adsorption layer of NH3 on the (10-11) facet of hexagonal MoSi2 with silicon termination, slab cell with a surface area of 1.07 nm² | rev-vdW-DF2 | φ (coverage 0.9 nm⁻²) 4.24 eV | mean atoms-in-molecules (Bader) net charge per adsorbate at 0.9 per square nanometre -0.01 e
Mo (Im-3m), free-standing 1.18 nm thick (111) film, 13 atomic layers | PBEsol on rescaled r2SCAN geometries (remark: this method missed its lab check on elements' work functions) | work function Φ 3.99 eV
Al(110) + 17.8 Br/nm² (adsorbed on the bare surface), 0.90 nm² slab cell | r2SCAN+rVV10 (remark: a rebuilt layer, which a real surface needn't reach; this method missed its lab check on level shifts) | Φ 5.50 eV | shift in work function (ΔΦ) caused by the surface modification 1.33 eV